Computed values

The (10-10) surface plane of Ir1 Mn3 [P6_3/mmc] (13.4 Å thick film) was studied in SevenNet-l3i5 (machine-learned potential), where its γ_surf equals 2.44 J m⁻². The (100) surface of Al2PAs [P-4m2] (9.9 Å film) was studied in PET-MAD-S 1.6 (machine-learned potential), where its γ_surf equals 0.92 J m⁻². The (001) surface plane of MoSi2-type AlAu2 (4.4 Å thick film) was studied in DFT (r2SCAN) (remark: doubtful: it includes the strain energy of another functional's geometry), where its γ_surf equals 1.16 J m⁻². The (11-20) surface plane of Cd2 Mg1 Se1 Te2 [P3m1] (4.5 Å thick film) was studied in PET-MAD-S 1.6 (machine-learned potential), where its γ_surf equals 0.27 J m⁻². Within DFT (PBEsol), the (010) surface plane of marcasite iron ditelluride (18.5 Å thick film) (remark: doubtful) is found to have a γ_surf of 1.09 J m⁻². The (11-20) surface plane of K2 P1 Pb2 Sb1 [P3m1] (6.7 Å thick film) was studied in DFT (PBE), where its γ_surf equals 0.27 J m⁻². Within DFT (PBE), the (111) surface plane of L12 PtNi3 (4.2 Å thick film) is found to have a γ_surf of 1.77 J m⁻². Within DFT (PBEsol), the (11-20) surface of Ga2NP [P3m1] (3.6 Å film) (remark: doubtful: it includes the strain energy of another functional's geometry) is found to have a γ_surf of 0.60 J m⁻².